NiPt3GeSi3 [No. 6] by RPBE => density of states within about 0.2 eV of the Fermi energy 0.277 states/eV per atom
NiAs-type nickel(II) telluride by r2SCAN => density of states within about 0.2 eV of the Fermi energy 0.584 states/eV per atom